Simulation summary

| Compound | Symmetry | Theory | Result |
|---|---|---|---|
| Mo2In7C | P-3m1 | DFT (r2SCAN) | mass density 7.91 g/cm³; decomposition energy ΔEd (compound minus competing phases) 88 meV atom⁻¹; cohesive energy (E_coh) 3.54 eV atom⁻¹; total DOS at the Fermi energy 0.46 per eV per atom |
| KGeBrF2 | P2_1/m | r2SCAN+rVV10 | mass density 3.28 g/cm³; decomposition energy ΔEd (compound minus competing phases) 69 meV atom⁻¹; cohesive energy (E_coh) 3.80 eV atom⁻¹ |
| Hf(CN2)2 | C2/c | r2SCAN+rVV10 | mass density 4.02 g/cm³; decomposition energy ΔEd (compound minus competing phases) 64 meV atom⁻¹; cohesive energy (E_coh) 6.52 eV atom⁻¹ |
| MoNiB2 | Amm2 | DFT (r2SCAN) | mass density 7.91 g/cm³; cohesive energy (E_coh) 5.98 eV atom⁻¹; total DOS at the Fermi energy 0.437 per eV per atom |
| LuRhC2 | Amm2 | r2SCAN+rVV10 | mass density 9.99 g/cm³; decomposition energy ΔEd (compound minus competing phases) 114 meV atom⁻¹; cohesive energy (E_coh) 6.85 eV atom⁻¹; total DOS at the Fermi energy 0.19 per eV per atom |
| NiAs-type titanium monoantimonide | P6_3/mmc | DFT (r2SCAN) | mass density 6.39 g/cm³; decomposition energy ΔEd (compound minus competing phases) -53 meV atom⁻¹; cohesive energy (E_coh) 4.18 eV atom⁻¹; total DOS at the Fermi energy 0.83 per eV per atom |
| Tl2Hg3SeS3 | Cc | r2SCAN+rVV10 | mass density 8.42 g/cm³; decomposition energy ΔEd (compound minus competing phases) 2 meV atom⁻¹; cohesive energy (E_coh) 2.41 eV atom⁻¹ |
| Sc4CI5 | C2/m | r2SCAN+rVV10 | mass density 4.98 g/cm³; decomposition energy ΔEd (compound minus competing phases) -18 meV atom⁻¹; cohesive energy (E_coh) 4.38 eV atom⁻¹; total DOS at the Fermi energy 0.48 per eV per atom |